With SOGGA, we obtain for a Mg substitutional on Na (MgNa) (site 1 of 3) in Na₂ZrSe₃ (space group #12) (1/12 substitution) (remark: doubtful: it includes the strain energy of another functional's geometry) a substitution energy E_sub of 0.43 eV.